Computed values

| Formula | Space group | Functional | Mean nearest-neighbour (NN) distance of aluminum for a coordination number of 10 [Å] | Mean nearest-neighbour (NN) distance of indium for a coordination number of 10 [Å] |
|---|---|---|---|---|
| Al1 Cu3 In4 Ni2 | #8 | r²SCAN | 2.736 | 2.806 |